Interstitial O next to a Ge substitutional on Y in cubic Y<sub>2</sub>O<sub>3</sub> (charge +2, spin 1/2, on the Y site with 6 O at a mean 2.28 Å, about C1 symmetry, nucleus: O with 1 O at 1.44 Å and 3 Y at 2.25 to 2.39 Å, 3.45 Å from the atom with the most spin) was studied in r2SCAN on HSE06 geometries, where its electric quadrupole interaction constant eQV_zz/h of O-17 equals -18.5 MHz and its atomic spin population (Voronoi partitioning) equals 0.036 electrons.
A Ca substitutional on Mo in α-MoTe<sub>2</sub> was studied in r2SCAN+rVV10 with HSE06 band edges (remark: such peaks were too low in GaN), where its emission peak energy for radiative hole capture in charge state -2 equals 0.82 eV.
Within DD-PBE0 on HSE06 geometries, B on C's site next to N on C's site in 3C-SiC (space group F-43m) (3C polytype, charge +1, spin 1/2, about Cs symmetry, nucleus: Si with 3 C at 1.89 Å and 1 B at 1.94 Å, 1.94 Å from the atom with the most spin) is found to have an atomic spin population (Voronoi partitioning) of 0.002 electrons.
Within rev-vdW-DF2, the band of the Ge-Si stretch of SiH3 bonded to Ge (one mode per cell) at the reacting site after the step Si2H6(g) → SiH3* + SiH3* (at neighbouring atoms of two dimers in one row (bare Si and bare Ge)) on otherwise H-covered Si(001)-2×1 (2.4 nm² cell) (remark: the product may have lower forms) is found to have an average length of the bonds undergoing the stretching vibration of 2.389 Å.
Within LAK on r2SCAN geometries, a Ga atom (bonded to 4 O; 3.91 Å from the defect) at an O vacancy (charge +2; the missing O was bonded to 1 In, 1 Ga and 1 Zn; nearest metals In at 2.1 Å, Zn at 2.3 Å, Ga at 2.6 Å, Ga at 3.7 Å and Ga at 3.9 Å) in a-In–Ga–Zn–O with cation ratio In:Ga:Zn = 1:2:1 (remark: such values missed their lab check; a learned potential made the glass) is found to have a gallium-71 quadrupolar coupling C_Q of -13.4 MHz.
Within r2SCAN meta-GGA, migration of the Os interstitial in MoP (space group P-6m2) (remark: not checked against measurements) is found to have a migration energy in the (001) plane of 1.33 eV, a 3D migration barrier of 1.63 eV and a formation energy of the highest transition state for Os migration, referenced to bulk Os of 8.02 eV.
Within rev-vdW-DF2, Al(N(CH<sub>3</sub>)<sub>2</sub>)2 adsorbed on a (10-11)-oriented, aluminum-terminated Ni<sub>2</sub>Al<sub>3</sub> substrate is found to have a net QTAIM charge on the adsorbate of -0.86 e, a ΔΦ<sub>ads</sub> at an area of 1.21 nm² per adsorbate of -0.80 eV and a wavenumber of the stiffest harmonic adsorbate mode of 2995 cm^-1.
N at the Si site with added H near the SiO<sub>2</sub>/Si(001) interface, interface structure 3 (0.8 Å from interface 1 on the amorphous SiO<sub>2</sub> side) was studied in HSE06 hybrid DFT (remark: one site in one model; includes a wider rearrangement of the stack; its rebonding leaves an atom further out short of a bond; not checked against measurements), where its ΔE<sub>pass</sub> (molecular H<sub>2</sub> reference, E<sub>F</sub> at Si midgap, negative if exothermic) equals -0.91 eV.
Within r2SCAN+rVV10 with HSE06 band edges, a Mn substitutional on B in h-BN (growth conditions chosen to minimise the dopant's formation energy, chemical potentials of -0.51 eV (Mn) and -1.77 eV (B) referenced to the elements) (remark: not converged with the cell's size; not checked against measurements) is found to have a formation energy at the VBM for charge state +1 of 1.72 eV, a formation energy at the VBM for charge state 0 of 3.92 eV, a formation energy at the VBM for charge state -1 of 7.46 eV, a formation energy at the VBM for charge state -2 of 12.84 eV and an energy of defect formation with the Fermi level at the gap centre of 3.92 eV.
Within PBEsol on r2SCAN geometries, In migration by the vacancy mechanism in Ni3Si (space group Pm-3m) (starting from In on Ni's site and a vacancy of Ni, whose lowest pair has In moved to Si's site, rich limits set by the pure elements or spontaneous vacancies, ignoring other compounds) (remark: the same calculation in r2SCAN missed its lab check; an upper bound; diffusion in real samples may be far faster) is found to have an activation energy of diffusion with equilibrium vacancies, Ni-rich of 2.45 eV and an activation energy of diffusion with equilibrium vacancies, Si-rich of 1.74 eV.
Within DFT (PBEsol), Ti at the Σ5 (001) twist grain boundary in fcc Cu (substituting for Cu, 1.56 solute atoms per nm²) (remark: the functionals differ on the solute's moment) is found to have a titanium solute magnetic moment of 0.00 μB.
Within G0W0@ωB97X-D3(BJ)//ωB97X-D3(BJ), gaseous In(vinyl) (name: vinylindium) (remark: not checked against measurements) is found to have an IE of occupied level 8, numbered from the top with degenerate levels merged of 24.0 eV and an IE of occupied level 9, numbered from the top with degenerate levels merged of 24.2 eV.
the dissociation of adsorbed SiF<sub>4</sub> into adsorbed SiF<sub>3</sub> and F on the Cl-covered, Si-terminated TaSi<sub>2</sub>(10-12) surface (3.9 Cl nm⁻²) (simulation cell of 1.53 nm² in the surface plane) was studied in RPBE//rev-vdW-DF2 (remark: not checked against measurements), where its reaction energy for separately adsorbed reactants and products equals 0.03 eV.
C on O's site next to Zr on Si's site in alpha-quartz SiO2 (space group P3221) (charge +1, spin 1/2, about C1 symmetry, nucleus: Si with 4 O at 1.59 to 1.65 Å, 2.73 Å from the atom with the most spin) was studied in r2SCAN on HSE06 geometries (remark: a lower, rearranged state exists; the isotropic part lacks core polarization), where its ²⁹Si isotropic hyperfine coupling constant equals -4.61 MHz and its ²⁹Si anisotropic hyperfine parameter b (with A∥ = a + 2b) equals -1.42 MHz.
A Zn substitutional on Al next to a S substitutional on N in wurtzite AlN (space group P6<sub>3</sub>mc) (charge +1, spin 1/2, about Cs symmetry, nucleus: S with 3 Al at 2.19 to 2.27 Å and 1 Zn at 2.23 Å, part of the defect, 3.22 Å from the atom with the most spin) was studied in DD-PBE0 on HSE06 geometries, where its ³³S nuclear quadrupole coupling constant equals -3.79 MHz and its atomic spin population (Voronoi partitioning) equals 0.045 electrons.
Within r2SCAN meta-GGA, cleavage through a sheet of Al on Ni sites in the (110) plane of NiAl (space group Pm-3m) (2.16 Al per nm² or 1 per 4 primitive cells of the plane, neutral cell, cut between atomic planes 2.02 Å apart, with Ni and Al outermost on both sides, with Al in the crystal before cleaving) is found to have a q<sub>Bader</sub>(Al) of 0.20 e, a closest Al–Al separation of 2.602 Å and a dilation normal to the plane of the sheet of 0.08 Å.
Within r2SCAN ΔSCF on r2SCAN+rVV10 geometries, a surface Hf atom (bonded to 6 O, and to N of the adsorbate; 3.1 Å below the adsorbate-free surface's top heavy atom) beside the adsorbed product of the step O-H* + O-Hf(NMe2)3* → (O)2Hf(NMe2)2* + HNMe2 (earlier: Hf(NMe2)4 binds at O-H and loses NMe2 as HNMe2) on a-HfO<sub>2</sub> with OH coverage of 6.7 nm⁻² (surface coverage 0.84 nm⁻²) (remark: its lab check passed, but had no case like this; one small patch, and a learned potential made the glass; its calibration, in a metal, may not carry over; the product may have lower forms; less sure for a transition metal in a compound) is found to have a Hf 4f7/2 core ionization energy (relative to the vacuum level of the surface with no adsorbate, calibrated using one experimental peak) of 20.65 eV.
the aqueous conversion of [Ce(C2H6O7P2)(OH)(H2O)5]⁺ (dodecahedral, singlet, ligand bound by 2 phosphoryl O, protonated at alcohol O and phosphoryl O ×2) to [Ce(C2H5O7P2)(H2O)7]⁺ (tricapped trigonal prismatic, singlet, ligand bound by 2 phosphoryl O, protonated at alcohol O and phosphoryl O) (balanced by liquid water; ligand, in any protonation state: 1-hydroxyethane-1,1-diphosphonate) was studied in ωB97M-V/SMD//B3LYP-D4 with no outer waters (remark: not checked against measurements), where its ΔG°(25 °C) equals 19.8 kJ mol⁻¹.
Within ωB97X-D3(BJ), the transition state of the gas-phase oxygen transfer CuI + N2O → CuOI + N2 (triplet path, step 2 of 2) is found to have a modulus of the imaginary frequency ω‡ of 630 cm^-1, an additional inter-reactant Cu–N bond distance of 2.32 Å, a Cu–N Mayer BO (additional inter-reactant bond) of 0.22, a net Hirshfeld charge on the first reactant moiety of 0.32 e and a summed atomic spin populations Σρ_spin of the reactant 1 fragment of 0.84.
Within ωB97M-V//ωB97X-D3(BJ), the homogeneous gas-phase protolytic reaction between BBr(OH)<sub>2</sub> and H<sub>2</sub>O producing B(OH)<sub>3</sub> and HBr is found to have an Eckart tunnelling factor κ at 100 °C for the highest TS of 1.1, an Eckart tunnelling factor κ at 200 °C for the highest TS of 1, an Eckart tunnelling factor κ at 300 °C for the highest TS of 1 and an Eckart tunnelling factor κ at 400 °C for the highest TS of 1.
Within HSE06 hybrid DFT, a N substitutional on O in hexagonal La<sub>2</sub>O<sub>3</sub> (overall spin moment 1 μB when the defect charge is +4, 2 μB when it is +3, metastable arrangement when it is +4) (remark: may be a broken-symmetry spin state; one charge is never the lowest (negative U); the carrier changes its orbital on the way; the host also self-traps holes; such barriers missed their lab check, and real ones can be far lower) is found to have a classical h⁺ capture barrier (CCD curve crossing, q<sub>initial</sub> = +3) of 0.17 eV and a Marcus activation energy for hole capture by the defect in charge state +3 of 0.15 eV.
bulk AlSb (F-43m) in which Mg substitutes for 6.25% of the Al (N_Mg = 1.1×10²¹ cm⁻³) (periodically repeated neutral impurity, at the pure host's r2SCAN+rVV10 lattice constants, SOC not included) was studied in LAK on r2SCAN geometries (remark: not checked against measurements), where its Fermi level position below the valence band maximum of the undoped host at the same hole concentration with a jellium background equals 0.280 eV.
The band of the antisymmetric deformation of CH3 bonded to N (the lower in wavenumber of 2 such; 2 modes per cell) at the reacting site before the step NMe2* + H* → HNMe2 (earlier: HNMe2 dissociates at a bond to H) on clean Rh(111) surface (lateral cell size 1.0 nm²) was studied in DFT (PBEsol) (remark: such values missed their lab check in r2SCAN+rVV10), where its harmonic freq. (intensity-weighted avg.) equals 1304 cm^-1.
Within RPBE//rev-vdW-DF2, the reaction SiH2I2* → SiH2I* + I* on Ni-terminated δ-Ni2Si(100) (axes b < a < c) precovered with 13.4 Si per nm² (1.05 nm² cell) (remark: the surface itself rearranges; the saddle is mainly another motion than the bond's breaking; the reactant is unbound in this method, so this means little) is found to have a barrier height from the adsorbed reactant to the transition state of 0.35 eV.
Within LAK, La at the Ru site in a Ru(0001)-electrode stack of amorphous Al<sub>2</sub>O<sub>3</sub> (topmost electrode plane facing the oxide at interface 1, 1 O + 9 Ru ligands, N<sub>s</sub> = 10.5×10¹³ cm⁻²) (remark: one site in one model; only its sign was checked against measurements) is found to have a shift in electron barrier height (positive if the EWF increases) of 0.16 eV.
the reaction Al(C2H5)2(Cp)* → Al(C2H5)(Cp)* + C2H5* on Al/Ru-terminated RuAl(110) was studied in RPBE//rev-vdW-DF2 (remark: an adsorbate's ring lies on the surface, and has nearly left its metal; the top lies below the separated reactants or products), where its barrier height from the adsorbed reactant to the transition state equals -0.03 eV.
Within PBEsol on r2SCAN geometries, Co_i in amorphous LaAlO<sub>3</sub> (+2 charge state, average over supercells) (remark: not checked against measurements; a learned potential made the glass; a lower path may be missing) is found to have a migration barrier over 10 Å from the lowest-energy site of 1.98 eV.
A Si substitutional on B next to a Si substitutional on As in zinc blende BAs (charge 0, atom: As with 3 B at 2.06 Å and 1 Si at 2.28 Å, 2.3 Å from the defect) was studied in HSE06 ΔSCF on r2SCAN geometries (remark: such values missed their lab check; one k-point can split like atoms by about 0.3 eV), where its binding-energy shift of the As 3d photoemission peak from its position in the defect-free material equals 0.13 eV.
Within LAK on r2SCAN geometries, a Zn atom (bonded to 5 O; to 4 O without the defect; 3.99 Å from the defect) at interstitial H (charge -1; as a hydroxyl; nearest metals Zn at 2.3 Å, Zn at 2.4 Å, Zn at 2.6 Å, Ga at 2.6 Å and Zn at 2.6 Å) in amorphous Ga-Zn-O with Ga:Zn = 1:5 (remark: such values missed their lab check; a learned potential made the glass; metals trap two of the electrons, and in HSE06 such forms are almost never as stable as charge +1; includes a lasting rearrangement of the glass) is found to have a ⁶⁷Zn NMR quadrupolar coupling parameter C_Q of -25.9 MHz.
A K substitutional on Zn in MgZnO<sub>2</sub> (space group Pmc2<sub>1</sub>) (atomically ordered alloy) was studied in HSE06 hybrid DFT (remark: the host's gap may be too narrow; not checked against measurements), where its ε(+/0) − E<sub>v</sub> equals 0.42 eV, its donor ionization energy (+/0) equals 3.45 eV, its acceptor ionization energy (0/-) equals 0.94 eV and its E<sub>c</sub> − ε(0/-) equals 2.93 eV.
wurtzite AlN with 25% Ca and 25% Sn on the cation sublattice (zero pressure, one Al<sub>24</sub>Ca<sub>12</sub>Sn<sub>12</sub>N<sub>48</sub> SQS) was studied in DFT (PBEsol) (remark: the same calculation in r2SCAN+rVV10 missed its lab check; the gap is narrow, which makes responses unsure), where its k<sub>t</sub>^2 equals 9.9 %.
In-As bond oxidation in an aqueous medium with Cl<sub>2</sub> as the oxidizing agent (InAs represented by an In(OH)<sub>2</sub>(H<sub>2</sub>O)-AsH<sub>2</sub> cluster) (stepwise oxidation mechanism, 3 additional explicit waters, etchant concentration 1 mol/L) was studied in PBE0-D3(BJ)/SMD//B3LYP-D4 (remark: this method missed its lab check; the change with temperature is unreliable; another path, with a much lower barrier, may be taken instead; rough, as its top isn't a saddle; the metal has fewer neighbors than in many solids, so may react far more easily than its film; the metal may hold too few waters; ωB97M-V's barriers on metals are below measured ones), where its decadic logarithm of the Eyring–Polanyi rate per bond in s⁻¹ at 80 °C with etchant at 1 mol dm⁻³ equals 11.6.